Calculated properties

Formula & Symmetry & Functional & Remark & Result \\
\hline
Sn2GeSiTe8 & P-42m, tetragonal & PBE & - & N(E) within ~0.4 eV of EF 0.589 states/eV per atom \\
Hf2Ti3N5 & I4/mmm, tetragonal & PBE & - & volume 10.6 Å³ per atom \\
HfGe2SiO8 & P3m1, trigonal & LDA & doubtful: it includes the strain energy of another functional's geometry & ΔHf -2.45 eV/atom \\
PtAu & P-6m2, hexagonal & r²SCAN & - & ΔHf 0.05 eV/atom \\